Computed values

When Ti(TeO$_3$)$_2$ (P2$_1$, No. 4) is calculated with r2SCAN+rVV10, the compression modulus is 49 GPa.